{"formula": "SiH4* → SiH3* + H* on Rh(111) with 2.5 Me-amd per nm²", "case": "1.57 nm² cell, Me-amd: N,N'-dimethylacetamidinate", "xc": "harmonic transition-state theory on RPBE//rev-vdW-DF2", "remark": "the path may rise further; only an estimate, as no saddle converged", "log10 of the reactive sticking probability at 300 °C, assuming no blocking by the layer": -7.9}
{"formula": "dissociation of adsorbed N2H4 into 2 NH2* on Ir(111) precovered with 1.9 EtCp nm⁻²", "case": "1.61 nm² cell", "xc": "harmonic transition-state theory on optB88-vdW//rev-vdW-DF2", "remark": "the same calculation in rev-vdW-DF2 missed its lab check on clean surfaces' barriers; any barrier to entering the layer is left out", "log10 of the reactive sticking probability at 300 °C, assuming no blocking by the layer": 0.0}